Formula  Space group  Case  Method  Maximum host-atom displacement [angstrom]
SnSi2Ge3  P3m1  neutral O in an interstitial position, 24 atoms per supercell  r²SCAN  0.441
alpha′-Ag3In  -  neutral O in an interstitial position, 32 atoms per supercell  GGA-PBE  0.247
ordered CoNiSi3.5Ge0.5  Fmm2  neutral B in an interstitial position, 24 atoms per supercell  GGA-PBE  0.485
ZrVN2  P-3m1  neutral C in an interstitial position, -4.5% biaxial epitaxial strain on (0001) (ordered-phase indexing), 36-atom simulation cell  GGA-PBEsol  0.187
rock-salt ZnO  Fm-3m  neutral H interstitial, 32-atom cell  GGA-PBEsol  0.237
YSc2N3  P-3m1  neutral H in an interstitial position, 36 atoms per supercell  GGA-PBEsol  0.143
Na2LiSbO4  P-6m2  neutral O vacancy defect (next to 1 Sb), -1% biaxial epitaxial strain on (0001) (ordered-phase indexing), 32-atom simulation cell  GGA-PBEsol  0.168
tungsten hemiboride  I4/mcm  neutral N in an interstitial position, 24 atoms per supercell  r²SCAN  0.293
ordered Mg0.5Zn0.5Al2O4  F-43m  neutral interstitial O, 28 atoms per supercell  GGA-PBE  0.871
zinc-blende ZrC  F-43m  neutral Zr interstitial, 32-atom cell  r²SCAN  0.415
GaBS2  P-6m2  neutral B vacancy, 32-atom cell  rev-vdW-DF2  0.472
platinum  -  neutral N in an interstitial position, 27 atoms per supercell  GGA-PBE  0.185
trigonal Se  P3221  neutral Cu interstitial, 27-atom cell  PBE+D3(BJ)  0.366
Zn2SnSiO6  R3  neutral Si interstitial, 40-atom cell  GGA-PBE  0.995
VSnSe4  P2/m  neutral Cu interstitial, 24-atom cell  PBE+D3(BJ)  0.460
zinc aluminate spinel  Fd-3m  neutral H in an interstitial position, 28 atoms per supercell  GGA-PBE  0.038
SnSi5  I-4m2  neutral F in an interstitial position, 30 atoms per supercell  GGA-PBEsol  0.018
GeSb2SeTe3  R3m  neutral Li in an interstitial position, 28 atoms per supercell  rev-vdW-DF2  0.153
hexagonal germanium(IV) oxide  -  neutral Cu in an interstitial position, 27 atoms per supercell  GGA-PBE  0.198
M-yttrium orthotantalate  -  neutral O vacancy defect (3-fold site), 24 atoms per supercell  GGA-PBE  0.268
L12 NiPt3  Pm-3m  neutral O interstitial, 32-atom cell  GGA-PBEsol  0.327
ordered CdI1.5Cl0.5  R-3m  neutral interstitial Cd, 24 atoms per supercell  r²SCAN+D3(BJ)  0.250
ordered Ga0.25Al0.75N  P-42m  neutral Li in an interstitial position, -3% biaxial strain in the (001) plane, 32-atom supercell  GGA-PBEsol  0.114
TiIr2Al  P4/mmm  neutral O in an interstitial position, 32 atoms per supercell  r²SCAN  0.350
HfZrO4  Pc  neutral Li interstitial, 24-atom cell  GGA-PBE  0.189
ilmenite-type LiTaO3  R-3  neutral Ta interstitial, 40-atom cell  GGA-PBEsol  2.002
ordered Ta0.5Nb0.5N  P-6m2  neutral H in an interstitial position, 36 atoms per supercell  GGA-PBEsol  0.060
NbW  Cmmm  neutral O in an interstitial position, 32 atoms per supercell  GGA-PBE  0.343
trigonal Ge2Bi2Te5  -  neutral interstitial Ge, 36 atoms per supercell  r²SCAN+rVV10  0.251
ordered Hf0.25Ti0.25Zr0.5O2  P-42m  neutral O vacancy defect (4-fold site), 24 atoms per supercell  GGA-PBE  0.126
Ba2CaWO6  I4/m  neutral O vacancy (4-fold site), 30-atom cell  LDA  0.269
cubic SrTiO3  Pm-3m  neutral H interstitial, 40-atom cell  GGA-PBE  0.180